reaction Ti(N(CH3)2)2(NH2)* → Ti(HN(CH3)2)(N(CH3)2)(NH)* on N/Ti-terminated TiN(100)
functional: optB88-vdW//rev-vdW-DF2
remark: the same calculation in rev-vdW-DF2 missed its lab check
activation barrier from the adsorbed reactant: 1.49 eV

CH₃CH(CH₃)NCH(O)CHNCH(CH₃)CH₃* dissociation into CH₃CH(CH₃)NCHCHO* and CH₃CH(CH₃)N* on Ni(111)
functional: optB88-vdW//rev-vdW-DF2
remark: the same calculation in rev-vdW-DF2 missed its lab check
activation barrier from the adsorbed reactant: 0.62 eV

HF* → F* + H* on F-precovered Ru(0001) (9.8 F atoms/nm²), 1.02 nm² cell
functional: rev-vdW-DF2
remark: this method missed its lab check on clean surfaces' barriers; an adsorbed state may be short-lived; the barrier may be too high, as the path starts above the reactants' lowest state; the layer rearranges into a higher form than its reference, and a lower one may exist
activation barrier from the adsorbed reactant: 1.62 eV

the reaction RhCl2* → RhCl* + Cl* on Rh(111) precovered with 15.9 Si per nm², 1.01 nm² cell
functional: rev-vdW-DF2
remark: this method missed its lab check on clean surfaces' barriers; a bond is so stretched that an adsorbate may be little more than its pieces
activation barrier from the adsorbed reactant: 0.33 eV

reaction Mo(CH2CHCH2)Cp(CO)* → Mo(CH2CHCH2)(Cp)* + CO* on Mo(110)
functional: RPBE//rev-vdW-DF2
activation barrier from the adsorbed reactant: 0.84 eV

H atom transfer from adsorbed CH₂CHCH to the Al-terminated RuAl(100) surface, leaving CHCHCH*
functional: RPBE//rev-vdW-DF2
activation barrier from the adsorbed reactant: 1.45 eV

the reaction NiCp2* → Ni(Cp)* + (Cp)* on Ni-terminated δ-Ni2Si(100) (axes b < a < c)
functional: optB88-vdW//rev-vdW-DF2
remark: the same calculation in rev-vdW-DF2 missed its lab check; DFT didn't follow the whole path; the saddle is mainly another motion than the bond's breaking
activation barrier from the adsorbed reactant: 0.72 eV
energy of the transition state relative to the gas-phase reactant: -0.96 eV

AlF₂I* dissociation to AlFI* + F* on the IrAl(110) surface exposing both Al and Ir
functional: r²SCAN+rVV10//rev-vdW-DF2
remark: the same calculation in rev-vdW-DF2 missed its lab check; a pose with a barely broken bond is lower
activation barrier from the adsorbed reactant: 1.26 eV

reaction Ti(CH3CH(CH3)O)(CH3C(CH3)O)* → Ti(CH3CH(CH3)O)* + CH3C(CH3)O* on Si-terminated C49-TiSi2(021) (axes a < c < b)
functional: r²SCAN+rVV10//rev-vdW-DF2
remark: the same calculation in rev-vdW-DF2 missed its lab check; the surface itself rearranges
activation barrier from the adsorbed reactant: 1.20 eV

CH₃NHCH₂CH₂* dissociation to CH₃NHCH₂CH* + H* on the NiSi(111) surface exposing both Ni and Si
functional: optB88-vdW//rev-vdW-DF2
remark: the same calculation in rev-vdW-DF2 missed its lab check
activation barrier from the adsorbed reactant: 1.69 eV

dissociation step CHCCH(a) → CHC(a) + CH(a) on the Si-terminated (101̄1) slab of hexagonal MoSi₂
functional: rev-vdW-DF2
remark: this method missed its lab check
activation barrier from the adsorbed reactant: 1.89 eV

the reaction Co(acac)3* → Co(acac)2* + acac* on Si-terminated CoSi2(111), acac: acetylacetonate
functional: r²SCAN+rVV10//rev-vdW-DF2
remark: the same calculation in rev-vdW-DF2 missed its lab check; DFT didn't follow the whole path
activation barrier from the adsorbed reactant: 1.00 eV
energy of the transition state relative to the gas-phase reactant: -0.28 eV